First-principles data

amorphous InGaZnO4 (cooled at 270 K/ps), In atom (bonded to 5 O; 3.79 Å from the defect) at interstitial H (charge -1; as a hydroxyl; nearest metals Ga at 2.5 Å, Zn at 2.6 Å, Ga at 2.6 Å, In at 2.8 Å and Ga at 3.0 Å)
functional: HSE06 on r²SCAN geometries
remark: such values missed their lab check, which had only other elements; a learned potential made the glass; metals trap two of the electrons, and in HSE06 such forms are almost never as stable as charge +1; includes a lasting rearrangement of the glass
¹¹⁵In quadrupolar coupling constant C_Q: 414 MHz